formula & case & theory & remark & change in forward barrier height due to zero-point energy, for hydrogen [eV] & zero-point energy correction to the forward activation energy, with deuterium [eV] & zero-point shift of the backward barrier, protium [eV] & zero-point vibrational energy correction to the reverse activation barrier, deuterium isotope [eV] & zero-point vibrational energy (ZPVE) correction to the energy of reaction, with H [eV] & ZPE correction to the reaction energy (D) [eV] \\
\hline
a Ge dangling bond (backed by two Si and one Ge) near the interface of SiO2 on relaxed Si0.5Ge0.5(001) & 0.5 Å into the Si0.5Ge0.5 from interface 2, total charge 0, reaction: Ge• + NH3 → Ge-NH2 + H & r²SCAN & one path at one site in one model; the bonds that change differ from those named; the released atom ends up bonded, not free; only H's modes are counted; not checked against measurements & -0.207 & -0.147 & -0.076 & -0.054 & -0.131 & -0.093 \\